Calculated properties

formula & space group & case & method & remark & result \\
\hline
hexagonal Laves phase GdOs$_{2}$ & - & (10$\bar{1}$0) facet, film 13.7 angstroms in thickness & GGA-PBEsol & - & vacuum work function 3.12 eV \\
W$_{2}$MoCo$_{3}$ & Pmm2 & neutral cobalt monovacancy (V$_\text{Co}$) (next to 6 Co, 1 Mo and 5 W), 36-atom supercell, referenced to the pure elements & optB88-vdW & doubtful: it includes the strain energy of another functional's geometry & defect formation energy 1.60 eV \\
CuGePSe & R3m & (11$\bar{2}$0) facet, film 13.4 angstroms in thickness & HSE06 & doubtful: it includes the strain energy of another functional's geometry & surface formation energy 0.47 J m⁻² \\
Co$_{2}$Hf$_{3}$Ge$_{4}$ & C2/m & (010) facet, film 6.0 angstroms in thickness & HSEsol & doubtful & vacuum work function 4.39 eV \\
VGaO$_{3}$ & Cmcm & (010) facet, film 12.1 angstroms in thickness & HSE06 & not the ground state & surface formation energy 0.84 J m⁻² \\
YHSe$_{2}$ & P2$_{1}$/m & nanosheet, 1-layer slab & HLE17 & - & EA 5.15 eV \\
ordered Hf$_{1.5}$Zr$_{0.5}$Pd & P4mm & neutral zirconium on the hafnium site (Zr$_\text{Hf}$) (next to 9 Hf and 5 Pd), calculated in a cell of 24 atoms & LDA & - & average DOS within approximately ±0.4 eV of the Fermi level 0.694 states/eV per atom \\
AgCu$_{15}$Al$_{4}$ & P4/mmm & germanium dopant on an aluminum site (Ge$_\text{Al}$) (site 2 of 2), 25% Ge doping & HSE06 & - & average DOS within approximately ±0.4 eV of the Fermi level 0.230 states/eV per atom \\
SrGeV$_{2}$O$_{8}$ & C2/m & (100) facet, film 8.4 angstroms in thickness & HSE06 & - & ⟨d$_{NN}$⟩ 1.740 angstrom; slab thickness d between the centres of the outermost atoms 7.668 angstrom; smallest interatomic separation 1.596 angstrom \\
Sc6As5Se & C2/m & (010) surface, 11.5 Å film & r²SCAN+rVV10+SOC & - & vacuum work function 4.04 eV \\
MgZn2WO6 & R3 & neutral Mg vacancy, 40-atom cell & GGA-PBEsol & - & mean radial displacement of the defect's first coordination shell (positive outward) 0.133 angstrom; greatest distance moved by any host atom 0.794 angstrom \\
La$_{2}$YSc & R3m & (11$\bar{2}$0) facet, film 5.3 angstroms in thickness & r²SCAN+SOC & - & vacuum work function 2.86 eV \\